Simulation summary

## Ru (Fm-3m), Co on Ru's site at the coherent twin boundary on (111)
r2SCAN meta-GGA results
remark: this method missed its lab check
change in fault energy per 1% of sites, estimated for a dilute random solid solution: 0.7 mJ/m²

## Cu (Fm3̄m), Pd solute atom at an Cu lattice site, coherent TB on (111),
r2SCAN meta-GGA results
remark: this method missed its lab check
change in fault energy per 1% of sites, estimated for a dilute random solid solution: 0.4 mJ/m²

## Al (Fm-3m), Fe on Al's site at the coherent twin boundary on (111)
r2SCAN meta-GGA results
remark: this method missed its lab check; the reference site may not be converged
change in fault energy per 1% of sites, estimated for a dilute random solid solution: 6.6 mJ/m²